According to SevenNet-l3i5 (machine-learned potential), InGa2P2As in Cm has a V/N of 24 Å³ per atom.

At the PBE+D3 level, aluminum sulfide in R3̄c, no. 167 shows a V/N of 17 Å³ per atom.

According to MACE-MPA-0 (machine-learned potential), Al5GaN6 in P31m has a V/N of 11 Å³ per atom.

At the PET-OMAD-S (machine-learned potential) level, SnSi₁₁ (tin silicide) in P1, no. 1 shows a V/N of 21 Å³ per atom.